Computed values

A complex of scandium on the aluminum site and a vacant aluminum site in AlN (charge -2, spin 1/2, about C1 symmetry, nucleus: Al with 4 N at 1.87 to 1.90 Å, 1.87 Å from the atom with the most spin, the lower in isotropic coupling's size of 2 such) was studied in PBEsol on HSE06 geometries (remark: the isotropic part lacks core polarization), where its isotropic hyperfine parameter a for ²⁷Al equals -22.0 MHz and its b(²⁷Al) = (A∥ − A_iso)/2 equals 0.74 MHz.